{"compound": "gas-phase ion-pair formation e⁻ + SiCl3(NHMe) → SiCl3⁻ + NHMe⁺ (rearranged) + e⁻", "method": "B2GP-PLYP-D3(BJ)//ωB97X-D3(BJ)", "remark": "not checked against measurements", "thermodynamic threshold (T = 0 K) [eV]": 7.52}
{"compound": "gas-phase dissociative ionization e⁻ + InCl2(OtBu) → InCl2⁺ + OtBu + 2 e⁻", "method": "ωB97M-V//ωB97X-D3(BJ)", "remark": "not checked against measurements", "thermodynamic threshold (T = 0 K) [eV]": 11.13}
{"compound": "the gas-phase dissociative ionization e⁻ + SnF4(NHMe2) → SnF3(NHMe2) + F⁺ + 2 e⁻", "method": "B2GP-PLYP-D3(BJ)//ωB97X-D3(BJ)", "remark": "not checked against measurements", "thermodynamic threshold (T = 0 K) [eV]": 22.15}
{"compound": "gas-phase dissociative electron attachment e⁻ + MgCl(OiPr) → Mg(OiPr) + Cl⁻", "method": "CCSD(T)//ωB97X-D3(BJ)", "remark": "not checked against measurements", "thermodynamic threshold (T = 0 K) [eV]": 1.27}
{"compound": "the gas-phase dissociative electron attachment e⁻ + TaO(OMe) → TaO⁻ + OCH3", "method": "ωB97M-V//ωB97X-D3(BJ)", "remark": "not checked against measurements; spin-contaminated", "thermodynamic threshold (T = 0 K) [eV]": 3.75}
{"compound": "gas-phase dissociative ionization e⁻ + RhCp(CO)(CNMe) → RhCp(CO) + CNMe⁺ + 2 e⁻", "system": "CNMe: methyl isocyanide", "method": "PBE0-D3(BJ)//ωB97X-D3(BJ)", "remark": "not checked against measurements; a ground state's spin is unsure", "thermodynamic threshold (T = 0 K) [eV]": 13.65}
{"compound": "gas-phase dissociative ionization e⁻ + ZnMe(OPh) → Zn(OPh) + CH3⁺ + 2 e⁻", "method": "B2GP-PLYP-D3(BJ)//ωB97X-D3(BJ)", "remark": "not checked against measurements", "thermodynamic threshold (T = 0 K) [eV]": 12.94}
{"compound": "dissociative ionization of gaseous Y(SH)2 to Y(SH)⁺ + SH + 2e⁻ by electron impact", "method": "ωB97M-V//ωB97X-D3(BJ)", "remark": "not checked against measurements", "thermodynamic threshold (T = 0 K) [eV]": 9.91}
{"compound": "reaction AlH(PH3)(g) + e⁻ → AlH(g) + PH3⁺(g) + 2e⁻", "method": "B2GP-PLYP-D3(BJ)//ωB97X-D3(BJ)", "remark": "not checked against measurements", "thermodynamic threshold (T = 0 K) [eV]": 9.93}
{"compound": "dissociative electron attachment to gas-phase C3F3 producing CF2C⁻ and CF", "system": "parent molecule: trifluoropropargyl radical", "method": "B2GP-PLYP-D3(BJ)//ωB97X-D3(BJ)", "remark": "not checked against measurements", "thermodynamic threshold (T = 0 K) [eV]": 3.00}
{"compound": "gas-phase ion-pair formation e⁻ + AuMe(PF3) → AuMe⁺ + PF3⁻ + e⁻", "method": "r2SCAN-D4//ωB97X-D3(BJ)", "remark": "not checked against measurements", "thermodynamic threshold (T = 0 K) [eV]": 11.24}
{"compound": "gas-phase dissociative ionization e⁻ + Nb(NtBu)(OH)2 → Nb(NtBu)(OH) + OH⁺ + 2 e⁻", "method": "ωB97M-V//ωB97X-D3(BJ)", "remark": "not checked against measurements; a ground state's spin is unsure", "thermodynamic threshold (T = 0 K) [eV]": 18.36}
{"compound": "the gas-phase dissociative electron attachment e⁻ + SiH(OEt) → SiH⁻ + OEt", "method": "B2GP-PLYP-D3(BJ)//ωB97X-D3(BJ)", "remark": "not checked against measurements; a structure keeps a stray imaginary mode", "thermodynamic threshold (T = 0 K) [eV]": 3.50}
{"compound": "gas-phase dissociative electron attachment e⁻ + MoOCl(OEt) → MoO(OEt) + Cl⁻", "method": "ωB97M-V//ωB97X-D3(BJ)", "remark": "not checked against measurements", "thermodynamic threshold (T = 0 K) [eV]": 0.78}
{"compound": "gas-phase ion-pair formation e⁻ + Nb(OEt)4 → Nb(OEt)3⁺ + OEt⁻ + e⁻", "method": "r2SCAN-D4//ωB97X-D3(BJ)", "remark": "not checked against measurements", "thermodynamic threshold (T = 0 K) [eV]": 7.69}
{"compound": "gas-phase dissociative ionization e⁻ + V(NEtMe)2 → V(NEtMe) + NEtMe⁺ (rearranged) + 2 e⁻", "method": "r2SCAN-D4//ωB97X-D3(BJ)", "remark": "not checked against measurements", "thermodynamic threshold (T = 0 K) [eV]": 8.38}